{"compound": "Ti5C4N", "space_group": "R-3m, #166", "system": "P(C) defect (site 2 of 2), on 1 of 16 sublattice sites", "method": "PET-MAD-S 1.6 (machine-learned potential)", "substitution energy [eV]": 0.8}
{"compound": "In2Y4O9", "space_group": "Cm, #8", "method": "DFT-r2SCAN", "density [g/cm³]": 6.057, "mean distance to the nearest neighbour [Å]": 2.215, "lattice constant a [Å]": 13.98, "lattice constant b [Å]": 3.413, "lattice constant c [Å]": 8.512, "β of the conventional cell [°]": 100.2}
{"compound": "TeSe3O8", "space_group": "C2, #5", "method": "DFT-PBEsol", "volume [Å³ per atom]": 14}
{"compound": "Ni5CoNb5Ti", "space_group": "Imm2, #44", "method": "DFT-PBEsol", "remark": "doubtful: the cell and its end members may not have kept one structure", "energy of mixing from TiNb5Co6 and TiNb5Ni6 in the Immm structure [meV/atom]": 4.605}